{"compound": "Li3Nb4O8", "space_group": "P2/m", "method": "DFT-r2SCAN", "ΔEf [eV/atom]": -2.6}
{"compound": "LaYBrCl₂", "space_group": "C2/m", "method": "DFT-r2SCAN", "ΔEf [eV/atom]": -2.0}